Calculated properties

Compound; Space group; Case; Theory; Remark; Result; experiment
Zr₄H₇O; P-43m; neutral zirconium self-interstitial (Zrᵢ), 24-atom cell, μ_i = μ_i(pure element); DFT-PBE; -; defect formation enthalpy ΔH_f 6.44 eV; -
HfC; P63/mmc; neutral C vacancy, 32-atom cell, C-rich; SevenNet-l3i5 (machine-learned potential); -; defect formation enthalpy ΔH_f 1.94 eV; -
WMo₂Si₆; C222; neutral silicon-on-tungsten antisite defect (Si_W), 36-atom supercell; rSCAN; -; calculated HOMO-LUMO energy gap ΔE_HL 0.000 eV; -
MoSiC2; P3m1; (11-20) surface, 9.3 Å film; DFT-PBEsol; -; surface energy σ 2.17 J/m²; -
Zr₃Si₃N₈; Pm; -; HSE06@PBE; -; calculated energy gap 3.30 eV; -
K (001); Im-3m; 7.8 Å thick; AM05; -; surface energy σ 0.12 J/m²; K (bcc, Im-3m): mean surface energy = 0.149 J/m²
InGaSbAs; P3m1; neutral indium monovacancy (V_In), 36-atom supercell; DFT-PBE; -; "average nearest-neighbor outward relaxation at the defect site -0.317 Å; maximum atomic displacement in the host lattice 0.379 Å"; -
TaW2N3; P-6m2; neutral W vacancy, 24-atom cell; DFT-PBE; -; electronic DOS in a window of about ±0.4 eV centered on the Fermi energy 0.245 states/eV per atom; -
D022-TiGa₃ (100); -; 3.8 Å thick; DFT-PBE; -; surface energy σ 1.38 J/m²; -
Li₉Bi₂Sb (001); Immm; 14.0 Å thick; optB88-vdW; doubtful: it includes the strain energy of another functional's geometry; surface energy σ 0.65 J/m²; -
HfTa₃C₄; Pm-3m; neutral tantalum monovacancy (V_Ta), 32-atom cell, μ_i = μ_i(pure element); MACE-MPA-0 (machine-learned potential); -; defect formation enthalpy ΔH_f 4.74 eV; -
ThWB₄; Cmmm; substitutional yttrium impurity at the thorium site (Y_Th), sublattice concentration 1/4; DFT-r2SCAN; -; "cell length a 7.490 Å; unit cell dimension b 9.623 Å; unit cell dimension c 3.727 Å; mean dopant-site bond length (CN = 18) 2.887 Å; change in average atomic volume -1.531 %"; -